First-principles data

Q: What does r2SCAN+rVV10 give for a neutral Te atom on Ge's site in Cl-covered Ge(001)-2×1 (1.28 nm² cell) (remark: includes a rearrangement of the surface)?
A: The mean length of the Te atom's bonds to the host (in the third atomic layer (under a dimer row)) is 2.66 Å.

Task: estimate the TASK result for near-interface O vacancy in GeO2/Ge(111) (4.7 Å from interface 1 in a-GeO2, coordinated by 2 Ge) (remark: one site in one model; one charge is only metastable; the same calculation in HSE06 missed its lab check).
Answer: transition level above valence band of Ge (+2/+1) -0.71 eV, transition level above valence band of Ge (+2/0) -1.35 eV and transition level above valence band of Ge (+1/0) -1.99 eV

Q: What does binary-encounter-Bethe (BEB) theory on G0W0 levels//ωB97X-D3(BJ) give for gaseous Ge(SiH3)3 (name: tris(silyl)germanium) (remark: not checked against measurements)?
A: The total electron-impact ionization cross section at 8 eV is 0.0349 Å², the total electron-impact ionization cross section at 10 eV is 0.452 Å², the total electron-impact ionization cross section at 12 eV is 1.58 Å², the total electron-impact ionization cross section at 15 eV is 4.55 Å², the total electron-impact ionization cross section at 20 eV is 9.52 Å² and the total electron-impact ionization cross section at 30 eV is 15.5 Å².

Q: What does transition-state theory on HSE06-D3(BJ)//r2SCAN+rVV10 give for the reaction O-H* + BF3 → O-BF2* + HF (first ligand exchange) on hydroxylated α-phase Al2O3(0001) at 15.3 bridging OH per nm² (simulation cell of area 1.37 nm²) (remark: r2SCAN+rVV10 missed its lab check on barriers; a higher saddle may lie on the way; the products lie above the transition state)?
A: The log10 of the rate of crossing the barrier in s⁻¹ (from the gas at 1 Torr, per free site, 400 °C) is 3.1, the log10 of the rate constant of crossing the barrier in s⁻¹ (from the adsorbed state, 100 °C) is -2.5, the log10 of the rate constant of crossing the barrier in s⁻¹ (from the adsorbed state, 200 °C) is 0.8, the log10 of the rate constant of crossing the barrier in s⁻¹ (from the adsorbed state, 300 °C) is 2.9 and the log10 of the rate constant of crossing the barrier in s⁻¹ (from the adsorbed state, 400 °C) is 4.5.

Q: What does DD-PBE0 on r2SCAN geometries give for an extra Ni atom in amorphous Ta3N5 (mean over cells' lowest sites) (remark: not checked against measurements; a learned potential made the glass; charge or spin leaves the guest in some cells; an electronic state is unsure)?
A: The transition level above valence band (+1/0) is 1.43 eV.

Task: estimate the RPBE//rev-vdW-DF2 result for the reaction 3 Pt(s) + Al(CH3)3(g) → Pt3Al(s) + 3/4 C(s) + 9/4 CH4(g) (remark: this method missed its lab check, putting depositions too far uphill).
Answer: electronic reaction energy -3.90 eV, reaction free energy with each gas at 1 bar (200 °C) -4.23 eV, reaction free energy with each gas at 1 bar (300 °C) -4.30 eV and reaction free energy with each gas at 1 bar (400 °C) -4.36 eV

Q: What does LAK on r2SCAN geometries give for a Zn atom (bonded to 4 O; 3.67 Å from the defect) at an O vacancy holding one H (charge +1; as H on metal; the missing O was bonded to 2 In and 1 Ga; nearest metals Ga at 2.0 Å, In at 2.3 Å, In at 2.7 Å, Zn at 3.7 Å and Ga at 3.8 Å) in amorphous In-Ga-Zn oxide (In:Ga:Zn = 10:1:1) (remark: such values missed their lab check; a learned potential made the glass)?
A: The quadrupole coupling C_Q of ⁶⁷Zn is -25.4 MHz.

Q: What does r2SCAN on HSE06 geometries give for interstitial Ta in 4H-SiC (space group P63mc) (4H polytype, charge +2, spin 1/2, about Cs symmetry, nucleus: Si with 4 C at 1.84 to 2.01 Å and 1 Ta at 2.51 Å, 2.51 Å from the atom with the most spin, mean of 2 alike) (remark: the isotropic part lacks core polarization)?
A: The isotropic ²⁹Si hyperfine coupling a is 15.3 MHz and the axial ²⁹Si hyperfine coupling b (A∥ = a + 2b) is -1.51 MHz.

Task: estimate the r2SCAN+rVV10//rev-vdW-DF2 result for the reaction CO* → C* + O* on Hf/N-terminated HfN(100) (remark: the same calculation in rev-vdW-DF2 missed its lab check; the barrier may be too low, as DFT didn't follow the whole path).
Answer: activation barrier from the adsorbed reactant 0.59 eV and energy of the transition state relative to the gas-phase reactant -0.69 eV

Q: What does rev-vdW-DF2//r2SCAN+rVV10 give for the reaction SiHCl2* → SiHCl* + Cl* (decomposition of an adsorbed fragment; the group's Cl moves to a surface Si atom that is bonded to its site, and its Si atom bonds to a surface Si atom that is bonded to its site) at neighbouring atoms of two dimers in one row (Si-SiHCl2 and Si-H) on clean Si(001)-(2×1) apart from the reaction site (surface supercell of 2.36 nm²) (remark: r2SCAN+rVV10 missed its lab check on barriers; the reference surface isn't in its lowest form; the reference surface relaxed to a lower form)?
A: The activation barrier is 0.77 eV and the reverse barrier is 0.70 eV.

Q: What does RPBE//r2SCAN+rVV10 give for the ligand transfer F* + Ga(CH3)3 → CH3* + GaF(CH3)2, which hands CH3 to a top Hf atom (originally bonded to 6 F) on (100) HfF4 (cell area 1.52 nm²) (remark: not checked against measurements)?
A: The adsorption energy before reaction (negative if bound) is 0.29 eV, the reaction energy (from the separated reactants to the separated products) is 1.03 eV, the reaction energy (from the separated reactants to the adsorbed products, before desorption) is 0.30 eV and the desorption energy of the gaseous product is 0.73 eV.

Q: What does ωB97X-D3(BJ) give for the activated complex in the gas-phase protolytic reaction between SiH3N(CH3)2 and CH3SH that yields SiH3SCH3 and HN(CH3)2 (on the singlet potential energy surface)?
A: The H-N distance (forming bond) is 1.18 Å and the H-N Mayer bond order (forming bond) is 0.54.

Task: estimate the ωB97X-D3(BJ) result for the reactant complex of the gas-phase ligand exchange SiBr4 + Al(C2H5)3 → SiBr3CH2CH3 + Al(C2H5)2Br (singlet).
Answer: entropy at 298 K and 1 bar relative to the separated reactants -170.6 J/(mol K) and total Hirshfeld charge on the first reactant's atoms 0.26 e

Task: estimate the HSE06 result for a Ga dangling bond with N_3 back-bonding and an added H, near the Si3N4/Al0.25Ga0.75N interface on the polar faces (within Al0.25Ga0.75N at 0.6 Å from interface 1, formed by Si3N4 and the metal-polar (0001) surface of Al0.25Ga0.75N) (remark: one site in one model; the defect moves or rebonds away from this site; a lower structure may be missing; not checked against measurements).
Answer: binding energy (positive if bound) relative to a free H atom (Fermi level at the CBM of Al0.25Ga0.75N) 2.19 eV

Task: estimate the transition-state theory on r2SCAN+rVV10 result for the reaction O-SiH2(NHtBu)* + NH2 → O-SiH(NHtBu)* + NH3 (hydrogen abstraction by a radical; following O-H* + SiH2(NHtBu)2 → O-SiH2(NHtBu)* + tBuNH2; the grafted Si is bonded to one O of the surface) on α-cristobalite SiO2(101) at a hydroxyl coverage of 4.9 nm⁻² (one OH per silanol Si) (simulation cell of area 1.63 nm²) (remark: not checked against measurements; depends by tenths of an eV on whether the radical is hydrogen-bonded; depends on whether the radical takes a hydrogen bond).
Answer: log10 of the rate of crossing the barrier in s⁻¹ (from the gas at 1 Torr, per free site, 100 °C) 4.2, log10 of the rate of crossing the barrier in s⁻¹ (from the gas at 1 Torr, per free site, 200 °C) 4.1, log10 of the rate of crossing the barrier in s⁻¹ (from the gas at 1 Torr, per free site, 300 °C) 4.1, log10 of the rate of crossing the barrier in s⁻¹ (from the gas at 1 Torr, per free site, 400 °C) 4.1, log10 of the rate constant of crossing the barrier in s⁻¹ (from the adsorbed state, 100 °C) 8.1 and log10 of the rate constant of crossing the barrier in s⁻¹ (from the adsorbed state, 200 °C) 9.2

Task: estimate the r²SCAN result for H_i near the a-La2O3/a-SiO2 interface (in a-La2O3 1.6 Å from interface 2, nearest neighbours 1 La + 1 O when q = +1, 4 La when q = -1, E_F set at the a-La2O3 valence-band edge, reference H2 molecules) (remark: one site in one model; the H stays a proton, with its electrons on the stack's own atoms; not checked against measurements).
Answer: formation energy (charge 0) 1.17 eV

Task: estimate the r²SCAN result for Au at the coincidence interface of Mo(110) with bcc Ta(110) (most stable site, one solute atom per 0.63 nm², matched at 9:8 surface cells, rotated by 19.5°, Ta strained by 1.1% and 1.1%) (remark: an idealized interface, with no sites tried inside the Ta; an atom of the conductor has entered the other material).
Answer: shortest Au-Ta distance from the solute 2.70 Å, shortest Au-Mo distance from the solute 2.75 Å, Bader charge of the Au solute -1.52 e and Voronoi volume of the Au solute 17.0 Å³

Task: estimate the HSE06 result for O vacancy with added N near the amorphous HfO2/amorphous SiO2 interface (depth in a-HfO2 = 2.7 Å, relative to interface 1) (remark: one site in one model; the defect moves or rebonds away from this site; this method missed its lab check).
Answer: isotropic N-14 hyperfine coupling of the atom with the most spin (charge state +2) 30.0 MHz

Task: estimate the r2SCAN+rVV10 result for the band of the C-C stretch of CH3 bonded to C (mixed with the wag of SiH2 bonded to N and O; the lower in wavenumber of 2 such; 2 modes per cell) at the reacting site before the step O-H* + O-SiH2(NEt2)* → (O)2SiH2* + HNEt2 (earlier: SiH2(NEt2)2 binds at O-H and loses NEt2 as HNEt2) on amorphous InGaZnO4 with 6.9 OH per nm² (1.2 nm² cell) (remark: such values missed their lab check in r2SCAN+rVV10; one small patch, and a learned potential made the glass).
Answer: harmonic wavenumber (intensity-weighted mean) 937 cm-1

Q: What does RPBE give for a 2-atom Mo cluster on Mo(110), with half a layer of O in threefold hollows (2×1) (lowest form found, including any reaction with the surface) (remark: the same calculation in r2SCAN+rVV10 missed its lab check; it reacts with the surface, and a lower structure may well be missing)?
A: The energy per atom relative to the bulk metal is 0.91 eV.

Q: What does optB88-vdW//rev-vdW-DF2 give for Al(C2H5)I at Al-terminated ZrAl3(110) (D0₂₃ phase) (remark: the same calculation in rev-vdW-DF2 missed its lab check; some starts fell apart, so it may be short-lived)?
A: The formation energy (against Al(s), CH4(g), HI(g) and H2(g)) is -1.13 eV.

Q: What does LC-ωPBE-D3(BJ)/SMD//B3LYP-D4 with no outer waters give for the aqueous conversion of [Mn(C2H5O7P2)(H2O)4]⁻ (octahedral, sextet, ligand bound by 2 phosphoryl O, protonated at alcohol O and phosphoryl O) to [Mn(C2H5O7P2)(H2O)3]⁻ (octahedral, sextet, ligand bound by 3 phosphoryl O, protonated at alcohol O and phosphoryl O) (balanced by liquid water; ligand, in any protonation state: 1-hydroxyethane-1,1-diphosphonate) (remark: not checked against measurements)?
A: The standard Gibbs energy change at 25 °C is -4.7 kJ/mol.

Task: estimate the r2SCAN+rVV10 result for a top Ge atom (originally bonded to 5 O) carrying 2 HCOO (the surface has 2 H on its O atoms) on bare (110) surface of rutile GeO2 (cell area 1.43 nm²) (remark: a state may be metastable; sensitive to the slab's thickness).
Answer: Bader charge of the Ge atom 2.52 e, total Bader charge of the ligands -1.29 e, outward displacement of the Ge atom 0.71 Å, length of the Ge atom's shortest bond to the surface 1.87 Å and number of the Ge atom's remaining bonds to the surface 4

Task: estimate the r2SCAN ΔSCF result for a Zn atom (with a share of the trapped electrons; neighbours O at 1.99, 2.01 and 2.09 Å; nearest metal Ga at 2.40 Å; 1.73 Å from the defect) at an O vacancy (charge 0; the missing O was bonded to 1 Ga and 3 Zn; nearest metals Ga at 1.4 Å, Zn at 1.7 Å, Zn at 2.0 Å, Zn at 2.3 Å and Zn at 3.4 Å) in amorphous Ga-Zn-O with Ga:Zn = 1:5 (remark: not checked against measurements; a learned potential made the glass).
Answer: core-level Zn 2p binding-energy shift (relative to its element's mean in the defect-free film) 0.02 eV

Q: What does r²SCAN give for an O atom (bonded to 2 In and 1 Ga; 3.44 Å from the defect) at an O vacancy holding two H (charge +2; as one H on metal and a hydroxyl; the missing O was bonded to 3 Ga; nearest metals Ga at 1.8 Å, Ga at 2.1 Å, Ga at 2.1 Å, Ga at 3.1 Å and Ga at 3.6 Å) in amorphous In-Ga-O with In:Ga = 1:5 (remark: such values missed their lab check; a learned potential made the glass)?
A: The quadrupole coupling C_Q of ¹⁷O is 5.71 MHz and the field-gradient asymmetry η is 0.84.

Q: What does optB88-vdW on rev-vdW-DF2 geometries give for an ordered monolayer of the alcohol C4H10O (R-OH → RO* + ½ H2, R = butyl) on bare Ag(111) surface (surface density 5.56 molecules per nm², 2 in each cell) (remark: not checked against measurements)?
A: The reaction energy per molecule (from the uncoated surface and the gas, negative if favourable) is -0.19 eV.

Q: What does r2SCAN with half a core hole give for an O atom (neighbours In at 2.07 Å (which has 5 O), In at 2.12 Å (5 O), In at 2.16 Å (5 O)) in amorphous In-Zn-O with In:Zn = 2:1 (no defects, quench #7, broadening = 1 eV, energy calibrated to expt. ZnO peak) (remark: such values missed their lab check; a learned potential made the glass)?
A: The peak energy of the O K-edge absorption (5th of 5 peaks) is 545.5 eV.

Task: estimate the LAK on r2SCAN geometries result for an O atom (bonded to 1 In and 2 Ga; 2.56 Å from the defect) at interstitial H (charge -1; as a hydroxyl; nearest metals Zn at 2.5 Å, Zn at 2.6 Å, In at 2.8 Å, Ga at 3.0 Å and In at 3.2 Å) in amorphous In-Ga-Zn oxide (In:Ga:Zn = 2:1:3) (remark: such values missed their lab check; a learned potential made the glass; it may ionize in a larger cell; metals trap two of the electrons, and in HSE06 such forms are almost never as stable as charge +1; includes a lasting rearrangement of the glass).
Answer: quadrupole coupling C_Q of ¹⁷O 4.67 MHz

Q: What does rev-vdW-DF2 give for an ordered monolayer of the phosphonic acid C11H25O3P (R-PO(OH)2 → RPO3H* + ½ H2, R = undecyl) on bare Ir(111) (4.49 molecules per nm², 2 per cell) (remark: this kind of calculation missed its lab check; such changes were mostly too negative)?
A: The change in work function on coating is -2.13 eV.

Q: What does r²SCAN give for a Si vacancy with added 2 H near the interface of Si2N2O on Si(001) (depth in Si = 3.5 Å, relative to interface 1) (remark: one site in one model; one charge is only metastable; an unsure charge correction; a broken-symmetry spin state; the same calculation in HSE06 missed its lab check)?
A: The transition level above valence band of Si (+2/+1) is -0.13 eV.

Q: What does RPBE give for bcc W Σ9 (114)[1-10] symmetric tilt grain boundary, Si diffusion (remark: the same calculation in r2SCAN missed its lab check)?
A: The activation energy including any defect formation (along [1-10]) is 1.90 eV.

Q: What does DD-RSH-CAM give for a Ce_Zn center in ordered ZnSe0.25S0.75 (space group P-43m) (alloy with ordered site occupancies)?
A: The distance from the Ce atom to its nearest neighbour, S (charge +1) is 2.67 Å, the displacement of the Ce atom from the lattice site (charge +1) is 0.25 Å, the distance from the Ce atom to its nearest neighbour, S (charge 0) is 2.66 Å, the displacement of the Ce atom from the lattice site (charge 0) is 0.31 Å, the distance from the Ce atom to its nearest neighbour, S (charge -1) is 2.67 Å and the displacement of the Ce atom from the lattice site (charge -1) is 0.19 Å.